With r2SCAN, we obtain for Y2Ag2Zn15 (R-3m) a CIELAB lightness L* of 80, a redness (a*) of 1, a color parameter b* of -5 and a CIELAB chroma C* of 5.